First-principles data

scalar-relativistic MP2 predicts that an isolated pair of neutral Ne and Pt atoms (lowest electronic state found, relative to the separate atoms) (remark: not checked against measurements) has an interatomic potential at 0.7 Å of 367.1 eV and an interatomic potential at 0.8 Å of 223.0 eV.
scalar-relativistic r2SCAN predicts that an isolated pair of neutral N and Ir atoms (lowest electronic state found, relative to the separate atoms) (remark: not checked against measurements; lacks spin-orbit coupling, which matters here) has an interatomic potential at 1.4 Å of -3.742 eV and an interatomic potential at 1.5 Å of -5.272 eV.
scalar-relativistic Hartree-Fock gives a neutral Mn atom interacting with a neutral Zn atom in vacuum (lowest state found, referenced to the free atoms) (remark: not checked against measurements) an interatomic potential at 0.6 Å of 636.0 eV, an interatomic potential at 0.7 Å of 367.8 eV, an interatomic potential at 0.8 Å of 227.5 eV, an interatomic potential at 0.9 Å of 146.5 eV, an interatomic potential at 1 Å of 96.32 eV and an interatomic potential at 1.1 Å of 63.89 eV.
scalar-relativistic ωB97M-V predicts that a neutral K atom interacting with a neutral Zr atom in vacuum (lowest state found, referenced to the free atoms) (remark: not checked against measurements) has an interatomic potential at 0.6 Å of 803.7 eV, an interatomic potential at 0.7 Å of 500.5 eV, an interatomic potential at 0.8 Å of 319.5 eV, an interatomic potential at 0.9 Å of 205.0 eV, an interatomic potential at 1 Å of 134.4 eV and an interatomic potential at 1.1 Å of 90.54 eV.
scalar-relativistic Hartree-Fock gives a neutral K atom interacting with a neutral Bi atom in vacuum (lowest state found, referenced to the free atoms) (remark: not checked against measurements; lacks spin-orbit coupling, which matters here) an interatomic potential at 3 Å of 0.157 eV.
scalar-relativistic r2SCAN gives a neutral P atom interacting with a neutral Re atom in vacuum (lowest state found, referenced to the free atoms) (remark: not checked against measurements) an interatomic potential at 0.25 Å of 10424.5 eV, an interatomic potential at 0.3 Å of 6644.1 eV, an interatomic potential at 0.35 Å of 4449.9 eV, an interatomic potential at 0.4 Å of 3091.1 eV, an interatomic potential at 0.45 Å of 2189.0 eV and an interatomic potential at 0.5 Å of 1574.0 eV.
scalar-relativistic Hartree-Fock gives an isolated pair of neutral Ar and Y atoms (lowest electronic state found, relative to the separate atoms) (remark: not checked against measurements) an interatomic potential at 0.6 Å of 760.7 eV, an interatomic potential at 0.7 Å of 481.9 eV, an interatomic potential at 0.8 Å of 318.1 eV, an interatomic potential at 0.9 Å of 211.9 eV, an interatomic potential at 1 Å of 141.2 eV and an interatomic potential at 1.1 Å of 97.55 eV.
scalar-relativistic r2SCAN gives an isolated pair of neutral I and Lu atoms (lowest electronic state found, relative to the separate atoms) (remark: not checked against measurements) an interatomic potential at 0.9 Å of 450.9 eV, an interatomic potential at 1 Å of 290.8 eV, an interatomic potential at 1.1 Å of 191.8 eV, an interatomic potential at 1.2 Å of 127.7 eV, an interatomic potential at 1.3 Å of 85.94 eV and an interatomic potential at 1.4 Å of 58.80 eV.